Calculated properties

## amorphous InGaZnO4 (cooled at 270 K/ps), Ga atom (bonded to 4 O; 3.42 Å from the defect) at interstitial H (charge +1; as a hydroxyl; nearest metals In at 2.5 Å, Zn at 2.5 Å, Zn at 2.7 Å, Zn at 2.7 Å and In at 2.7 Å)
LAK on r2SCAN geometries results
remark: such values missed their lab check; a learned potential made the glass
⁷¹Ga NMR quadrupolar coupling parameter C_Q: 15.2 MHz